First-principles data

| Compound | Case | Functional | Remark | Result |
|---|---|---|---|---|
| threefold-coordinated Si atom bonded to two Si and one O, close to the HfSiO₄/Si(001) interface | 0.7 Å into the Si from interface 1, the upper (001) face of Si against HfSiO4, total charge 0, reaction: Si-H + H′2 → Si-H′ + HH′ | RPBE | one path at one site in one model; the same calculation in HSE06 missed its lab check | forward barrier 2.02 eV |
| a Si dangling bond (backed by three O) near the interface of SiO2 on Si(110) | 4.3 Å into the amorphous SiO2 from interface 2, total charge 0, reaction: Si-H + H2O → Si-OH + H2 | HISS | one path at one site in one model; may include a change elsewhere in the stack; the reactants have a lower arrangement; not checked against measurements | forward barrier 1.02 eV; reaction energy (final less initial state) -1.28 eV |
| O vacancy near the interface of SiO₂ on relaxed Si₀.₅Ge₀.₅(001) | 0.1 Å into the Si0.5Ge0.5 from interface 1, total charge 0, reaction: Si-Si + H2 → Si-H + H-Si | HISS | one path at one site in one model; the reactants have a lower arrangement; not checked against measurements | forward barrier 1.66 eV; reaction energy (final less initial state) -0.35 eV |
| an O vacancy near the interface of SiO2 on the polar faces of 4H-SiC | 0.4 Å into the amorphous SiO2 from interface 2, the C face, (000-1), of 4H-SiC against SiO2, total charge 0, reaction: Si-C + H2O → Si-OH + H-C | RPBE | one path at one site in one model; the top is that of the reactants' approach, before the bond breaks; not checked against measurements | forward barrier 0.18 eV; reverse barrier 3.12 eV |
| V_O near the a-HfO₂/a-SiO₂ interface, model 2 | 5.3 Å into the amorphous SiO2 from interface 1, total charge 0, reaction: Si-Si + H2 → Si-H + H-Si | r2SCAN | one path at one site in one model; not checked against measurements | forward barrier 1.81 eV; reverse barrier 2.97 eV; reaction energy (final less initial state) -1.17 eV |
| near-interfacial V_O in Si₀.₇₅Ge₀.₂₅(001)/SiO₂/HfO₂ (Si₀.₇₅Ge₀.₂₅ pseudomorphic to Si) | 1.2 Å into the amorphous SiO2 from interface 1, the upper (001) face of Si0.75Ge0.25 against SiO2, total charge 0, reaction: Si-Si + HF → Si-F + H-Si | HSE06 | one path at one site in one model; may include a change elsewhere in the stack; not checked against measurements | forward barrier 0.98 eV; reverse barrier 3.37 eV; reaction energy (final less initial state) -2.40 eV |
| As dangling bond with one As, one Ga and one In back-bond near the Al₂O₃/As-terminated In₀.₅Ga₀.₅As(001) interface | 1.3 Å into the In0.5Ga0.5As from interface 1, the upper As-terminated (001) face of In0.5Ga0.5As against Al2O3, total charge 0, reaction: As-H + NH3 → As-NH2 + H2 | HISS | one path at one site in one model; may include a change elsewhere in the stack; not checked against measurements | forward barrier 2.44 eV; reverse barrier 1.15 eV; reaction energy (final less initial state) 1.29 eV |
| a regular Si-O bond near the interface of nitrided SiO2 on Si0.75Ge0.25(110) strained to Si | 0.0 Å into the amorphous SiO2 from interface 1, total charge 0, reaction: among the atoms of Si-O + H2, a step that breaks H-H and forms Si-H and O-H | RPBE | one path at one site in one model; a more direct path may be much lower; not checked against measurements | forward barrier 1.73 eV; reverse barrier 0.50 eV |
| a Si dangling bond (backed by two Si and one O) near the interface of HfO2 on Si(001) | 0.4 Å into the Si from interface 1, the upper (001) face of Si against HfO2, total charge 0, reaction: Si-H → H in one of that atom's back bonds | r2SCAN | one path at one site in one model; the same calculation in HSE06 missed its lab check | forward barrier 1.83 eV; reverse barrier 0.04 eV; reaction energy (final less initial state) 1.79 eV |
| regular aluminum–oxygen bond near the interface of Al₂O₃ on germanium(001) | 0.9 Å into the amorphous Al2O3 from interface 1, the upper (001) face of Ge against Al2O3, total charge 0, reaction: Al-O + HF → Al-F + H-O | HSE06 | one path at one site in one model; a route with other bond changes is lower; not checked against measurements | forward barrier 1.04 eV |
| near-interface O vacancy in HfO₂/Ge(001) | 0.4 Å into the amorphous HfO2 from interface 1, the upper (001) face of Ge against HfO2, total charge +2, reaction: H in the O vacancy + H on a nearby anion → the vacancy + H2 | HISS | one path at one site in one model; not checked against measurements | forward barrier 1.74 eV |
| oxygen vacancy close to the interface between amorphous SiO₂ and (2̄01) β-Ga₂O₃ | 5.1 Å into the amorphous SiO2 from interface 1, total charge 0, reaction: Si-Si + HF → Si-F + H-Si | r2SCAN | one path at one site in one model; an end point may not be fully relaxed; not checked against measurements | forward barrier 1.31 eV; reverse barrier 2.97 eV; reaction energy (final less initial state) -1.65 eV |